First-principles data

## (100) CaLa2Ru surface in C2/m, monoclinic, 18.8 Å thick film
rev-vdW-DF2 results
N(E) within ~0.2 eV of EF: 0.775 states/eV per atom

## AgCu2InO8P2 in C2/m, monoclinic
hybrid DFT (HSE06) results
Ag–neighbour distance averaged over the 2 closest atoms: 2.381 Å
Cu–neighbour distance averaged over the 2 closest atoms: 2.068 Å

## (100) CS3Sc4 surface in I4/mmm, tetragonal, 10.1 Å thick film
r2SCAN+D3(BJ) results
remark: doubtful: it includes the strain energy of another functional's geometry
surface energy γ: 0.9 J/m^2

## Zr2Si in I4/mcm, Cr substituting for Zr, 6.25% Cr
r2SCAN+rVV10 results
N(E) within ~0.4 eV of EF: 0.528 states/eV per atom
DOS spin polarization near EF: 8.69 %
net spin magnetisation per cell: 1.228 μB
maximum atom-resolved spin moment: 3.176 μB

## AlCOY in R-3m, rhombohedral, neutral aluminum monovacancy (V_Al), 32-atom cell, μi = μi(pure element)
DFT-PBEsol results
remark: doubtful
E_f: 5.9 eV

## AlBa2Mg3 in R-3m, rhombohedral, aluminum-site tin (Sn_Al), 1 in every 4 substituted
DFT-PBEsol results
energy of substitution: -1.2 eV

## SrCaAg4Al4 in Imma
PET-MAD-S 1.6 (machine-learned potential) results
B0: 62 GPa

## orthorhombic copper zinc silicon sulfide, zinc-site scandium (Sc_Zn), 1 in every 4 substituted
r2SCAN+rVV10 results
net spin magnetisation per cell: 1 μB
maximum atom-resolved spin moment: 0.514 μB

## TaW14Zr in Cmmm, orthorhombic, neutral tungsten monovacancy (V_W) (site 2 of 6), 32 atoms per supercell
DFT (r2SCAN) results
N(E) within ~0.4 eV of EF: 0.502 states/eV per atom

## Ga8RhSc2 in Cmmm, orthorhombic, scandium-site yttrium (Y_Sc), 1 in every 6 substituted
BEEF-vdW results
N(E) within ~0.4 eV of EF: 0.335 states/eV per atom

## MoSe3TeW in P-3m1, trigonal, tungsten-site indium (In_W), 16.7% In doping
hybrid DFT (HSE06) results
remark: doubtful: the moment doesn't fit the electron count, so bands are partly filled on this k-mesh
net spin magnetisation per cell: 1.222 μB
maximum atom-resolved spin moment: 0.242 μB

## Ba3SnCl2 in Immm, (001) surface, 13.7 Å film
HSE03 results
computed electronic band gap: 0.4 eV

## B20 nickel monosilicide in P2_13, cubic, nickel-site lithium (Li_Ni), 1 in every 16 substituted
DFT-PBEsol results
energy of substitution: 1.1 eV

## C3Nb2Zr in Immm, orthorhombic, neutral zirconium monovacancy (V_Zr), 30-atom cell, μi = μi(pure element)
PET-MAD-S 1.6 (machine-learned potential) results
E_f: 6.2 eV

## MoRhP in Pnma, (010) surface, 3.9 Å film
DFT-PBEsol results
workfunction: 4.5 eV

## ZrMoSi in Pnma, (001) surface, 12.3 Å film
MACE-MPA-0 (machine-learned potential) results
surface energy γ: 2.5 J/m^2